Formula & System & Method & Remark & Lower limit of log_10[R_uptake(Cu(111))/R_uptake(HfO2)] at 250 °C & Upper limit of the common logarithm of the uptake rate on Cu(111) divided by that on HfO2, 250 °C \\
\hline
pristine Cu(111) compared to a-HfO2 with a surface OH density of 6.7 per nm² & initial uptake of MoO2Cl2 after the inhibitor acetylacetone (enol) (100 Pa; a full layer wherever it stays), precursor pressure at the surface 10 Pa & transition-state theory on optB88-vdW//r²SCAN+rVV10 (no better than guessing on published processes) & r2SCAN+rVV10 missed its lab check on sticking probabilities; first steps on ideal surfaces, not a film's selectivity; one patch of a glass that a learned potential made; the limits are for a further step that takes 1 s or no time; this approach missed its lab check on selectivity; uptake on Cu(111) is rough; uptake on HfO2 is rough & 1.7 & 7.4 \\